DFT results

Formula, Case, Functional, Remark, Result
inward diffusion of N at the Al-terminated NiAl(100) surface, "1.5 N atoms/nm², from its most stable site up to 2.15 Å deep to that 2.15 to 4.3 Å deep", BEEF-vdW on rescaled rev-vdW-DF2 geometries, "not checked against measurements; run without spin, though it may be magnetic", "effective barrier for the overall process, ZPE not included 0.98 eV"
inward migration of atomic fluorine at the (110) surface of copper, "1.8 F atoms/nm² coverage, out of the favoured surface site into the favoured site 2.15 to 4.3 Å below the surface", r2SCAN+rVV10 on rescaled rev-vdW-DF2 geometries, "not checked against measurements; has an imaginary mode, so a lower structure may lie near; a whole plane shifted sideways, so it may depend on the slab's size; the saddle leads to a state with a displaced host atom", "effective barrier for the overall process, ZPE not included 3.49 eV"
inward diffusion of S at the ferromagnetic Co(0001) surface, "2.1 S atoms/nm², from its most stable site on the surface to that 2.15 to 4.3 Å deep", rev-vdW-DF2, not checked against measurements; the saddle leads to a state with a displaced host atom, "effective barrier for the overall process, ZPE not included 4.76 eV; ΔE_ZPE (transition state minus initial state) -0.01 eV; rate prefactor ν at 300 °C 4.1e+12 s⁻¹"
otherwise clean GaAs(001)-β2(2×4) surface, "reaction PH3(g) + Cl* → PH2* + HCl(g) (exchange with a surface group; the molecule's H atom bonds to the surface group's Cl atom, and the rest of the molecule stays on the surface) at a surface Ga atom at the trench's edge, neighbouring As atom carrying H, lateral cell area 2.55 nm²", rev-vdW-DF2//r2SCAN+rVV10, "not checked against measurements; a higher saddle may lie on the way; the barrier may be largely the molecule's release from another site; the path ends above the lowest product, and the step's own rise may be far lower", "max(Ej − Ei) over all states i and later states j of the reaction path, including the desorbed state 1.96 eV"
O in-diffusion at MnP-type RhSi(011) terminated by Si, "b < a < c setting, least strongly bound atom of a 5.1 nm⁻² O adlayer (4/cell), the rest staying adsorbed, lowest-energy surface site → lowest-energy site ≤ 2.15 Å deep", r2SCAN+rVV10 on rescaled rev-vdW-DF2 geometries, "not checked against measurements; metastable, as a structure with a displaced host atom lies lower; the saddle leads to a state with a displaced host atom", "effective barrier for the overall process, ZPE not included 2.01 eV"
"hydroxylated α-Al2O3(0001), with 15.3 bridging OH per nm²", "reaction O-H* + Sn(OMe)4 → O-Sn(OMe)3* + MeOH (first ligand exchange), slab area 1.37 nm² per cell", r2SCAN+rVV10, "this method missed its lab check on barriers; the path ends above the lowest product, and the step's own rise may be far lower", "overall barrier Eb (biggest climb from any state to a downstream state, up to and including desorption) 0.80 eV"
outward migration of atomic oxygen at the silicon-terminated (10-12) surface of TaSi2, "O adlayer at 9.8 at./nm² (10 at./cell), only the most weakly held atom starting below the surface, from its energetically preferred site within a depth of 2.15 Å to its preferred surface site", r2SCAN+rVV10 on rescaled rev-vdW-DF2 geometries, "not checked against measurements; a whole plane shifted sideways, so it may depend on the slab's size", "effective barrier for the overall process, ZPE not included 2.64 eV"
Au(111) whose terrace holds 3.4 F atoms per nm², "etch step *AuF + *F → AuF2(g) (the Au is an adatom, and takes F from the terrace), 1.16 nm^2 surface supercell", rev-vdW-DF2//r2SCAN+rVV10, not checked against measurements; its electronic state is in doubt; the open-shell product is less sure, largest cumulative energy rise from any state to a later one on the reaction and desorption pathway 2.24 eV
fluorinated (110) surface of rutile SnO2 bearing 9.3 F atoms per nm², "ligand transfer F* + AlCl(CH3)2 → Cl* + AlF(CH3)2, which hands Cl to a top Sn atom (originally bonded to 5 O and 1 F), 1.29 nm^2 surface supercell", rev-vdW-DF2//r2SCAN+rVV10, r2SCAN+rVV10 missed its lab check on barriers; a barrierless path may exist; a higher saddle may lie on the way; a lower path may exist; its electronic state is in doubt; other bonds change too; sensitive to the slab's thickness; the path was followed in a higher electronic state; the products lie above the transition state; the saddle covers only part of the step, largest cumulative energy rise from any state to a later one on the reaction and desorption pathway 1.96 eV
H-covered Si(100)-(2×1) at 1 ML (one H per dimer atom), "reaction Si-H* + Cu(hfac)2 → Si-Cu(hfac)* + Hhfac (ligand exchange on a hydrogen-ended surface), periodic surface cell, 1.18 nm²", rev-vdW-DF2//r2SCAN+rVV10, not checked against measurements, "max(Ej − Ei) over all states i and later states j of the reaction path, including the desorbed state 1.00 eV"
α-cristobalite SiO2(101) slab terminated by 4.9 single Si–OH groups per nm² of surface, "etch step (*O)SnF3 + H2O(g) → *OH + SnF3(OH)(g) (H2O breaking the last Sn-O back bond; once the site has reacted with 2 HF; Sn in place of the reacting Si atom; the site also has a dative bond to *OH), supercell cross-section 1.63 nm²", r2SCAN+rVV10, this method missed its lab check on barriers; a better way to the gas may need less; a higher saddle may lie on the way; other bonds change too; the saddle may be that of another motion, "max(E_later − E_earlier) over all pairs of states on the reaction pathway, desorption included 2.51 eV"
Ta(110) whose terrace holds 0.8 F atoms per nm², "etch step *TaF3 + *F → TaF4(g) (the Ta is an adatom, and takes F from the terrace), 1.23 nm^2 surface supercell", RPBE//r2SCAN+rVV10, not checked against measurements; a higher saddle may lie on the way; the open-shell product is less sure, largest cumulative energy rise from any state to a later one on the reaction and desorption pathway 2.27 eV
outward diffusion of F at the Si/Ti-terminated Ti5Si3(0001) surface, "the most weakly bound atom of an adsorbed layer of 10.4 F atoms/nm² (5 per cell), with the others left on the surface, from its most stable site 2.15 to 4.3 Å deep to that up to 2.15 Å deep", RPBE on rescaled rev-vdW-DF2 geometries, not checked against measurements, "effective barrier for the overall process, ZPE not included 0.88 eV"
H out-diffusion at the Pd(111) surface, "H adlayer at 10.1 at./nm² (6 at./cell), only the most weakly held atom starting below the surface, from its energetically preferred site within a depth of 2.15 Å to its preferred surface site", rev-vdW-DF2, not checked against measurements, "effective barrier for the overall process, ZPE not included 0.06 eV; ΔE_ZPE (transition state minus initial state) 0.07 eV; rate prefactor ν at 300 °C 5.5e+12 s⁻¹"
outward diffusion of C at the Al-terminated Al3Ti(110) surface, "1.4 C atoms/nm², from its most stable site up to 2.15 Å deep to that on the surface", BEEF-vdW on rescaled rev-vdW-DF2 geometries, not checked against measurements, "effective barrier for the overall process, ZPE not included 1.49 eV"
H out-diffusion at the ferromagnetic Ni(111) surface, "H overlayer of areal density 14.7 nm⁻² (7 atoms per cell), most weakly held atom rising from its optimal site 2.15 to 4.3 Å beneath the surface to its optimal site no more than 2.15 Å beneath it, remainder left adsorbed", rev-vdW-DF2, not checked against measurements, "effective barrier for the overall process, ZPE not included 0.43 eV; ΔE_ZPE (transition state minus initial state) 0.06 eV; rate prefactor ν at 300 °C 8.1e+12 s⁻¹"
inward diffusion of C at the Al-terminated Al3Ta(110) surface, "1.4 C atoms/nm², from its most stable site up to 2.15 Å deep to that 2.15 to 5 Å deep", rev-vdW-DF2, "not checked against measurements; a whole plane shifted sideways, so it may depend on the slab's size; a lower route may have been missed", "effective barrier for the overall process, ZPE not included 2.49 eV; ΔE_ZPE (transition state minus initial state) -0.03 eV; rate prefactor ν at 300 °C 9.6e+12 s⁻¹"
(01-12) InF3, "ligand transfer F* + SiCl3(CH3) → Cl* + SiFCl2(CH3), which hands Cl to a top In atom (originally bonded to 6 F), 1.17 nm^2 surface supercell", r2SCAN+rVV10, this method missed its lab check on barriers; a more strongly bound state lies off this path, largest cumulative energy rise from any state to a later one on the reaction and desorption pathway 0.35 eV
outward migration of atomic hydrogen at the silicon-terminated (021) surface of ZrSi2, "lattice axes ordered c < a < b, the least strongly bound of 9.8 H/nm² adsorbed atoms (6 per cell), the others staying on the surface, from its preferred site 2.58 to 5.16 Å below the surface up to its preferred site in the top 2.58 Å", r2SCAN+rVV10 on rescaled rev-vdW-DF2 geometries, not checked against measurements, "effective barrier for the overall process, ZPE not included 0.30 eV"
monoclinic ZrO2(-111) with a bridging hydroxyl coverage of 4.5 OH/nm², "reaction O-H* + ZrCp(NMe2)3 → O-Zr(C5H5)(NMe2)2* + HNMe2 (first ligand exchange), periodic surface cell, 1.33 nm²", r2SCAN+rVV10, "this method missed its lab check on barriers; the path ends above the lowest product, and the step's own rise may be far lower; the saddle covers only part of the step; the saddle may be that of another motion", "max(Ej − Ei) over all states i and later states j of the reaction path, including the desorbed state 0.27 eV"
ZnF2(110), "ligand transfer F* + SiCl3(CH3) → Cl* + SiFCl2(CH3), which hands Cl to a top Zn atom (originally bonded to 5 F), 1.65 nm² cell", RPBE//r2SCAN+rVV10, r2SCAN+rVV10 missed its lab check on barriers; a more strongly bound state lies off this path, largest cumulative energy rise from any state to a later one on the reaction and desorption pathway 1.00 eV
inward O diffusion step at the IrAl(110) surface terminated by Al and Ir, "weakest-bound atom of a 5.9 atoms/nm² O adlayer (3 per supercell), from its preferred adsorption site to its preferred subsurface site in the top 2.15 Å, others still adsorbed", RPBE on rescaled rev-vdW-DF2 geometries, not checked against measurements; the saddle leads to a state with another adatom moved, "effective barrier for the overall process, ZPE not included 2.78 eV"
"hydroxylated monoclinic HfO2(001), with 7.6 bridging OH per nm²", "reaction O-Zr(C5H5)(NMe2)2* + H2O → O-Zr(C5H5)(NMe2)(OH)* + HNMe2 (co-reactant's ligand exchange; following O-H* + ZrCp(NMe2)3 → O-Zr(C5H5)(NMe2)2* + HNMe2; the grafted Zr is bonded to two O and one OH of the surface), 1.06 nm² cell", RPBE//r2SCAN+rVV10, "r2SCAN+rVV10 missed its lab check on barriers; a higher saddle may lie on the way; the barrier may be largely the molecule's release from another site; the path ends above the lowest product, and the step's own rise may be far lower", "overall barrier Eb (biggest climb from any state to a downstream state, up to and including desorption) 0.84 eV"
outward diffusion of F at the Ni/Si-terminated NiSi(111) surface, "axes b < a < c, the most weakly bound atom of an adsorbed layer of 5.2 F atoms/nm² (4 per cell), with the others left on the surface, from its most stable site up to 2.15 Å deep to that on the surface", RPBE on rescaled rev-vdW-DF2 geometries, "not checked against measurements; metastable, as a structure with another adatom moved lies lower; a whole plane shifted sideways, so it may depend on the slab's size; the saddle leads to a state with another adatom moved", "effective barrier for the overall process, ZPE not included 0.20 eV"